Calculated properties

| Compound | Symmetry | Case | Theory | Remark | Result |
|---|---|---|---|---|---|
| NbAs | I41md | free-standing 0.44 nm diameter [100] nanowire, 3 atoms per repeat, as NbAs2 | PBEsol on rescaled r2SCAN geometries | not checked against measurements | energy per atom relative to the bulk crystal at 0 K (excess atoms referenced to gray arsenic) 1.544 eV/atom; excess energy normalised to nominal surface area (T = 0 K, μ of extra atoms taken from grey As) 1.57 J/m2 |
| niobium metal | Im-3m, no. 229 | unsupported (100) film with a thickness of 1.83 nm, made, number of atomic layers N = 11 | DFT (r2SCAN) | not checked against measurements | formation energy per atom relative to the parent bulk crystal at 0 K 0.299 eV/atom; excess energy per unit nominal surface area at 0 K 2.39 J/m2 |
| platinum monosilicide | Pnma, no. 62 | unsupported (010) film with a thickness of 0.72 nm, made, number of atomic layers N = 4 | PBEsol on rescaled r2SCAN geometries | not checked against measurements | formation energy per atom relative to the parent bulk crystal at 0 K 0.441 eV/atom; excess energy per unit nominal surface area at 0 K 1.71 J/m2 |
| CuAl2 | I4/mcm | free-standing 0.83 nm diameter [001] nanowire, 18 atoms per repeat, as Al12Cu6 | RPBE on rescaled r2SCAN geometries | not checked against measurements | formation energy per atom relative to the parent bulk crystal at 0 K 0.529 eV/atom; excess energy per unit nominal surface area at 0 K 1.18 J/m2 |
| tantalum monophosphide | I41md, no. 109 | unsupported nanowire of diameter 0.49 nm with its axis along [100], made, Ta2P2 per period, 4 atoms in total | PBEsol on rescaled r2SCAN geometries | not checked against measurements | formation energy per atom relative to the parent bulk crystal at 0 K 2.011 eV/atom; excess energy per unit nominal surface area at 0 K 2.54 J/m2 |
| cobalt monosilicide | P213, no. 198 | unsupported (100) film with a thickness of 0.66 nm, made, 12-atomic-layer slab, Co/Si termination on both sides, each cut 1.32 Å above the adjacent Co/Si layer | RPBE on rescaled r2SCAN geometries | not checked against measurements | formation energy per atom relative to the parent bulk crystal at 0 K 0.473 eV/atom; excess energy per unit nominal surface area at 0 K 2.29 J/m2 |
| niobium disilicide | P6222, no. 180 | unsupported (0001) film with a thickness of 0.22 nm, made, 1-atom-thick layer | PBEsol on rescaled r2SCAN geometries | not checked against measurements | formation energy per atom relative to the parent bulk crystal at 0 K 2.090 eV/atom; excess energy per unit nominal surface area at 0 K 2.53 J/m2 |
| osmium | P63/mmc, no. 194 | unsupported (0001) film with a thickness of 4.1 nm, made, number of atomic layers N = 19 | DFT (r2SCAN) | not checked against measurements | formation energy per atom relative to the parent bulk crystal at 0 K 0.136 eV/atom; excess energy per unit nominal surface area at 0 K 3.19 J/m2 |